DFT results

tetragonal AcZn2VN4 in I-42m / DFT-PBEsol / bulk modulus B 145 GPa
monoclinic Ru2SbAsS2 in P2_1 / DFT-PBEsol / effective mass of electrons 0.92 m0
tetragonal TiPt6Sn in P4/mmm, neutral missing Ti atom, 32-atom cell, μi = μi(pure element) / optPBE-vdW (remark: doubtful: it includes the strain energy of another functional's geometry) / formation energy E_f 3.43 eV
monoclinic SrCoGe2O6 in C2/c / DFT-HSE06 / formation energy from the elements -2.04 eV/atom
orthorhombic ScRhSi3 in Cmmm / DFT-HSE06 / calculated bandgap energy 0.00 eV
tetragonal Ba3CaF8 in I4/mmm, neutral antisite Ca on the Ba sublattice (site 2 of 2), 24-atom cell, μi = μi(pure element) / GAM / formation energy E_f 0.40 eV
monoclinic La3Pt2Ge4 in C2/m / DFT-HSE06 / bulk modulus B 92 GPa
monoclinic Hg3Zn3Se2Te4 in Cm, neutral missing Hg atom (site 2 of 3), 36-atom cell, μi = μi(pure element) / DFT-PBEsol / formation energy E_f 0.94 eV
orthorhombic InGaAl3Sb5 in Imm2 / DFT-r2SCAN / calculated bandgap energy 0.96 eV
monoclinic ZnTiNb2O8 in P2, neutral missing O atom (site 2 of 4), 24 atoms/cell / r²SCANh / calculated width of the largest electronic gap close to EF 2.687 eV / calculated E_gap (HOMO-LUMO) 0.955 eV / total magnetic moment per cell 2 μ_B / maximum local spin moment 0.647 μ_B
tetragonal PuRu2Si2 in I4/mmm, substitutional Sc impurity at the Pu site, substituted fraction x = 1/5 / DFT-PBEsol / average DOS within approximately ±0.4 eV of the Fermi level 1.506 states/eV per atom / degree of spin polarisation around EF 63.02 % / total magnetic moment per cell 20.13 μ_B / maximum local spin moment 4.795 μ_B
VMo2B2 in P4/mbm, (101) surface, 9.6 Å film / DFT-HSE06 / work function φ 3.84 eV
Sc2BiSbTe6 in Pm / rev-vdW-DF2 / formation energy from the elements -0.69 eV/atom
monoclinic ZnCdGaNO2 in P2_1 / rMS-RPBEl (remark: doubtful: it includes the strain energy of another functional's geometry) / Zn2GaNO2–Cd2GaNO2 mixing energy (Cmc21 endmembers as reference) 1.547 meV atom⁻¹
hexagonal CsMnBr3 in P6_3/mmc / DFT-HSE06 (remark: not the ground state) / calculated bandgap energy 3.88 eV
tetragonal TiW2(001) in I4/mmm, 9.5 Å thick / r²SCAN+SOC / work function φ 4.02 eV
Hf3Cu2Al7 in C2/m, Mn substituting for Cu, 1 in 6 / DFT-PBEsol / average DOS within approximately ±0.4 eV of the Fermi level 0.358 states/eV per atom
monoclinic Hf5C3Sn2 in C2/m / HISS / average DOS within approximately ±0.4 eV of the Fermi level 0.220 states/eV per atom
Ti3Au3Zn3Al2Ga in P-1 / DFT-r2SCAN / atomic volume 15.6 Å^3/atom
LaIrCoO6 in P312, (11-20) surface, 10.1 Å film / DFT-PBEsol / average DOS within approximately ±0.2 eV of the Fermi level 0.404 states/eV per atom / degree of spin polarisation around EF -54.68 % / maximum local spin moment 1.712 μ_B
monoclinic CsRbK2Cl4 in P2/m, neutral interstitial Cl, 32-atom cell, μi = μi(pure element) / DFT-PBEsol / formation energy E_f 0.92 eV
cubic Ba2MgSeO6(110) in Fm-3m, 8.4 Å thick / DFT-HSE06 / ⟨dNN⟩ 2.002 angstrom / distance between the top and bottom atomic planes of the slab 7.996 angstrom / separation of the closest pair of atoms 1.692 angstrom
hexagonal SrCuBi in P6_3/mmc, substitutional Pd impurity at the Cu site, substituted fraction x = 1/8 / DFT-r2SCAN / length of lattice vector a 4.626 angstrom / lattice parameter c 9.009 angstrom / average of the 3 shortest interatomic distances from the doping site 2.732 angstrom / ΔV/V (per-atom volumes) 0.376 %
trigonal Sr2Ca4La in P3m1 / WC (remark: doubtful: it includes the strain energy of another functional's geometry) / formation energy from the elements 0.08 eV/atom